| formula | case | method | remark | outward kinetic energy left to the SiH3 once it has escaped (estimated after a recoil of 3.985 eV) [eV] | outward kinetic energy left to the SiH3 once it has escaped (estimated after a recoil of 4.532 eV) [eV] |
|---|---|---|---|---|---|
| Si(111), with one H on each top Si atom, then modified (added HCl: 3.5 per nm²) | recoil ejection of SiH3 from the surface, kick along the outward normal to the group SiH3 as a whole, which has 1 Si-Si bond to the surface and whose Si lies 0.89 Å below the highest atom, 1.15 nm² cell at 0 K | r²SCAN molecular dynamics | not checked against measurements | 0.03 | 0.84 |